Computed values

rev-vdW-DF2 run on the reaction CHC* → CH* + C* on Mo(110) precovered with 6.2 O per nm², 1.12 nm² cell (remark: this method missed its lab check on clean surfaces' barriers; the layer rearranges into a higher form than its reference, and a lower one may exist) finished: reverse activation barrier from the separately adsorbed products = 1.68 eV